According to DFT-PBEsol, InGaAl2Sb4 (P-4m2, No. 115) (remark: without LO-TO splitting) has a highest zone-center phonon frequency of 323 cm-1.
At the HSE06+D3 level, Bi2SSe2 (R-3m, No. 166) (remark: without LO-TO splitting) shows a highest zone-center phonon frequency of 232 cm-1.